First-principles data

| crystal | symmetry | case | functional | result |
|---|---|---|---|---|
| PbNi2F6 | P-31m | face: (1 0 1) | DFT (r2SCAN) | surface energy of the lowest termination of (101) 0.49 J/m² |
| trinickel boride | Pnma | face: (1 0 1) | r2SCAN+rVV10 | surface energy of the lowest termination of (101) 2.83 J/m²; work function of the lowest termination of (101) 4.80 eV |